Calculated properties

[rigid-ion Morse (force field)] Ba2ZrTiO6 (P4mm): relative total energy (P4/mmm phase taken as zero) = 0.00 meV per atom